First-principles data

Task: estimate the r2SCAN+rVV10 result for the reaction Si-CH3 + HF → Si-F + CH4 of one molecule with one Si-CH3 bond in porous OSG (SiCOH) network of composition Si27C18O45H54 with three Si atoms for every two methyl groups (for one representative 1.84 Å Si–C bond, attacked Si coordinated by 3 O and 1 C, leaving C by 3 H and 1 Si, at 110°, 111° and 112° to the breaking bond) (remark: the glass is a bond-switching model).
Answer: ΔZPE of the pre-reaction complex (vs. free molecule + bare glass) 0.07 eV, ZPE(TS) − ZPE(free gas) − ZPE(empty glass) -0.02 eV and ZPE of products minus ZPE of reactants (free gas and empty glass as reactants, by-product removed to the gas phase) 0.05 eV

Task: estimate the r2SCAN+rVV10 result for the reaction Si-CH3 + H2O → Si-OH + CH4 of one molecule with one Si-CH3 bond in methylated silica glass (SiCOH) with equal numbers of methyl groups and Si atoms (simulation cell Si22C22O33H66) (for one representative 1.84 Å Si–C bond, attacked Si coordinated by 3 O and 1 C, leaving C by 3 H and 1 Si, at 111°, 111° and 111° to the breaking bond) (remark: the glass is a bond-switching model).
Answer: ΔZPE of the pre-reaction complex (vs. free molecule + bare glass) 0.09 eV, ZPE(TS) − ZPE(free gas) − ZPE(empty glass) -0.03 eV and ZPE of products minus ZPE of reactants (free gas and empty glass as reactants, by-product removed to the gas phase) 0.04 eV

Q: What does r2SCAN+rVV10 give for the reaction Si-C + HF → Si-F + H-C of one molecule with one Si-C bond in organosilicate glass (SiCOH) with CH2 as a quarter of its bridges (modelled as Si32C16O48H32) (at one 1.85 Å bond picked for a low transition state, with the attacked Si bonded to 2 O and 2 C, and the leaving C to 2 H and 2 Si at angles of 107°, 108° and 120° to the bond) (remark: the glass is a bond-switching model)?
A: The ΔZPE of the pre-reaction complex (vs. free molecule + bare glass) is 0.08 eV, the ZPE(TS) − ZPE(free gas) − ZPE(empty glass) is -0.01 eV and the reaction-energy zero-point correction ΔZPE (free gas and pristine glass as reference) is 0.11 eV.

Task: estimate the r2SCAN+rVV10 result for the reaction Si-O + H2O → Si-OH + H-O of one molecule with one Si-O bond in carbon-doped oxide (SiCOH) with one CH3 for every three Si (amorphous Si30C10O55H30 model) (scission of one 1.64 Å bond chosen for its low-lying transition state, with 3 O and 1 C around the attacked silicon and 2 Si subtending 124° at the leaving oxygen) (remark: the glass is a bond-switching model).
Answer: ΔZPE of the pre-reaction complex (vs. free molecule + bare glass) 0.08 eV, ZPE(TS) − ZPE(free gas) − ZPE(empty glass) 0.00 eV and reaction-energy zero-point correction ΔZPE (free gas and pristine glass as reference) 0.11 eV